| Crystal | Case | Theory | Remark | Result |
|---|---|---|---|---|
| 0.25 ML O(hcp)/Ru(0001)-(2×2) | Cl atom (bonded to Ru of the surface; one of 3 alike) of reacted InCl3 (split into In (on Ru) and 3 × Cl (on Ru)), coverage 0.99 per nm² | r2SCAN on r2SCAN+rVV10 geometries | other products may be lower | atoms-in-molecules (AIM) charge on Cl in the ground state -0.51 e; Bader charge of Cl with the core hole (hole charge included) 0.00 e; number of electrons gained by the adsorbate on core-hole formation from Bader analysis, which overestimates the charge transfer 0.59 |
| F at the Σ5 (210)[001] symmetric tilt grain boundary in fcc Ir | most stable interstitial site, one solute atom per 0.83 nm² | DFT (r2SCAN) | this method missed its lab check | segregation energy ΔE_seg from a bulk Ir substitutional site (negative if bound) -1.17 eV |
| hydroxylated monoclinic ZrO2(-111), with 4.5 bridging OH per nm² | reaction O-H* + Ru(tmm)(CO)3 → O-Ru(CO)3(tmm·H)* (Ru(tmm)(CO)3 = tricarbonyl(trimethylenemethane)ruthenium) at a full inhibitor layer of trimethoxy(propyl)silane (bound by Si(nPr)(OMe)3 + H* → SiC5H13O2* + CH4O; 2.3 per nm²), 1.33 nm² cell | rev-vdW-DF2//r2SCAN+rVV10 | not checked against measurements; from a constrained structure, not a true saddle | apparent barrier (transition state vs. separated reactants) 3.38 eV; ΔE‡ (from the adsorbed state) 3.77 eV; increase in TS energy caused by the inhibitor, relative to the uninhibited surface, each at its best site 2.99 eV |
| β-Ga₂O₃:Cl (C2/m) with [Cl] = 3.2×10²¹ cm⁻³ (5.56% of the O sites) | periodic array of neutral dopants, site beside 3 Ga (1 of them tetrahedral), at the undoped r2SCAN lattice, no spin-orbit coupling | TASK on r2SCAN geometries | the same calculation in HSE06 missed its lab check | EF − E_VBM 5.647 eV; blue shift of the absorption edge 1.594 eV; m*e,opt 0.647 m_0; intraband plasma frequency 2.60 eV |